Q: What does PBEsol on rescaled r²SCAN geometries give for oxygen trapped by the carbon vacancy in Ti$_{2}$CN (I4$_{1}$/amd, tetragonal) (O next to 6 Ti, one N atom moved from its own site to a site of C, including the vacancy's formation, O taken from O2 gas, removed C referred to the pure element) (remark: not checked against measurements)?
A: The solution energy (without zero-point energy) is -3.74 eV and the solution energy (with zero-point energy from r2SCAN) is -3.72 eV.

Task: estimate the r²SCAN ΔSCF on r²SCAN+rVV10 geometries result for an O atom (in ClMoO2; bonded to Mo, and to Cu of the surface) of the adsorbed product of the step MoO2Cl2 → MoO2Cl* + Cl* on clean Cu(110) (coverage 0.93 per nm²) (remark: not checked against measurements; not fully relaxed in its magnetic state; the product may have lower forms).
Answer: core-level O 1s binding-energy shift (relative to O bonded to Mo in gaseous MoO2Cl2, after adding the adsorbate-free surface's work function) -3.71 eV, initial-state part of the O 1s shift (relative to O bonded to Mo in gaseous MoO2Cl2, after adding the adsorbate-free surface's work function) -0.72 eV and final-state (screening) part of the O 1s shift (relative to O bonded to Mo in gaseous MoO2Cl2, after adding the adsorbate-free surface's work function) -2.99 eV

Task: estimate the r²SCAN+rVV10 result for the reaction O-H* + Si2Cl6 → O-Si(SiCl3)Cl2* + HCl (first ligand exchange; SiCl3 = trichlorosilyl) on chlorinated α-Al2O3(0001), with 5.1 terminal Cl and 5.1 bridging OH per nm² (1.37 nm² cell).
Answer: highest occupied level of the slab (before the step, relative to vacuum) -8.77 eV, lowest unoccupied level of the slab (before the step, relative to vacuum) -2.81 eV, highest occupied level of the slab (after the step, with any gaseous product gone, relative to vacuum) -7.89 eV and lowest unoccupied level of the slab (after the step, with any gaseous product gone, relative to vacuum) -3.53 eV

Task: estimate the r²SCAN+rVV10 on r²SCAN geometries result for one impact of a neutral 50 eV Ar atom on β-Si$_{3}$N$_{4}$(0001) with 6.0 NH$_{2}$ and 6.0 NH per nm² after 6.0 NH$_{2}$ per nm² were exchanged for Cl (incident along the normal, aimed at a point 0.1 Å from the highest Si atom, on a line that passes 1.00 Å from Cl 1.7 Å above the top and 0.10 Å from Si 0.1 Å below the top, slab at 0 K) (remark: not checked against measurements; an atom too slow to escape was removed all the same; one trajectory, not a mean).
Answer: lasting energy change (of the relaxed slab and whatever left it, at rest, over the untouched slab and the free projectile) 9.92 eV

Q: What does r²SCAN with HSE06 band edges give for a substitutional Ir impurity at the Y site (IrY) in Y$_{3}$Al$_{5}$O$_{12}$ garnet (remark: spin-orbit coupling matters here, and is left out; less sure for a partly filled d or f shell; the host's gap may be too narrow)?
A: The transition level above valence band (+2/+1) is 1.63 eV, the transition level below conduction band (+2/+1) is 4.62 eV, the transition level above valence band (+1/0) is 2.84 eV, the transition level below conduction band (+1/0) is 3.41 eV, the transition level above valence band (0/-1) is 3.79 eV and the transition level below conduction band (0/-1) is 2.46 eV.

Task: estimate the r²SCAN molecular dynamics result for a recoiling As atom in AlAs (F-43m) (bonded to 4 Al, 144-atom cell at 0 K, kicked along [1 0.08 0.09], 55° from pointing at a bonded neighbour, on a line that passes 1.5 Å from the Al atom 4.5 Å ahead).
Answer: farthest excursion of the struck atom (after a recoil of 6.91 eV) 1.67 Å, farthest excursion of the struck atom (after a recoil of 8.29 eV) 1.96 Å, farthest excursion of the struck atom (after a recoil of 9.95 eV) 2.47 Å, farthest excursion of the struck atom (after a recoil of 11.9 eV) 3.02 Å, farthest excursion of the struck atom (after a recoil of 13.1 eV) 3.29 Å and farthest excursion of the struck atom (after a recoil of 14.3 eV) 4.15 Å

Q: What does r²SCAN+rVV10 give for Zn/Hf co-substituted wurtzite AlN with cation-site fractions of 8.33% Zn and 8.33% Hf ((0001) film at +2% biaxial strain, one quasi-random Al40Zn4Hf4N48 cell, uniform polarization reversal through the layered hexagonal structure)?
A: The mean travel of the anions relative to the cations is 1.056 Å and the effective charge of an anion over its travel is -3.02 e.

Q: What does r2SCAN meta-GGA give for brittle cleavage along a (0001) sheet of Ge solutes occupying Ru lattice sites in Ru (P6$_{3}$/mmc, hexagonal) (3.95 Ge per nm² or 1 per 4 primitive cells of the plane, neutral cell, cut between atomic planes 2.13 Å apart) (remark: not checked against measurements; r2SCAN probably overstates the clean faces' magnetism)?
A: The relaxed work of separation (both faces together) is 4.76 J/m².

Task: estimate the HSE06 hybrid DFT result for a substitutional vanadium impurity at the Si site neighboring a Si-site vacancy in 4H-SiC (4H polytype, charge -2, spin 1/2, on the hexagonal site of Si and the quasi-cubic site of Si, about C1 symmetry, nucleus: C with 3 Si at 1.79 to 1.81 Å, 3.31 Å from the atom with the most spin) (remark: the ground state is unsure).
Answer: isotropic ¹³C hyperfine coupling a 56.9 MHz, axial ¹³C hyperfine coupling b (A∥ = a + 2b) 16.8 MHz, net spin on the atom (in its Voronoi cell) 0.182 electrons, net s spin on the atom (in its PAW sphere) 0.011 electrons and net p spin on the atom (in its PAW sphere) 0.096 electrons

Task: estimate the HSE06 on r²SCAN geometries result for BAs (F-43m) with a substitutional carbon concentration of 2.3×10²¹ cm⁻³ (6.25% of the boron sublattice) (periodic array of neutral dopants, at the undoped r2SCAN lattice, no spin-orbit coupling) (remark: this method missed its lab check).
Answer: optical effective mass (undoped host with as many electrons in rigid bands) 0.392 m_e and unscreened plasma energy (undoped host with as many electrons in rigid bands) 2.83 eV

Task: estimate the HISS result for Zr on Si's site next to interstitial H in α-quartz SiO2 (P3221) (net spin 0 μB at charge +1 and 1 μB at charge 0) (remark: one charge is never the lowest (negative U); such barriers missed their lab check, and real ones can be far lower).
Answer: Marcus capture barrier (electron capture at charge +1) 0.30 eV

Q: What does PBEsol ΔSCF on r²SCAN geometries give for interstitial Ir in zinc-blende GaAs (F-43m) (charge -1, atom: Ga with 1 Ir at 2.38 Å and 4 As at 2.38 to 2.79 Å, 2.4 Å from the defect) (remark: such values missed their lab check, which had only other elements; one k-point can split like atoms by about 0.3 eV)?
A: The core-level Ga 2p binding-energy shift (relative to the perfect crystal) is -0.57 eV.